DFT results

ScN (Fm-3m), in shear on (110) along [1-10], other stresses relaxed by r2SCAN meta-GGA (remark: past the first instability in r2SCAN) → distance between the Sc-N neighbours that the load stretches most (at 7% shear strain) 2.339 Å, distance between the Sc-N neighbours that the load stretches most (at 10.5% shear strain) 2.392 Å, distance between the Sc-N neighbours that the load stretches most (at 14% shear strain) 2.451 Å, distance between the Sc-N neighbours that the load stretches most (at 17.5% shear strain) 2.512 Å, distance between the Sc-N neighbours that the load stretches most (at 21% shear strain) 2.578 Å, distance between the Sc-N neighbours that the load stretches most (at 24.5% shear strain) 2.645 Å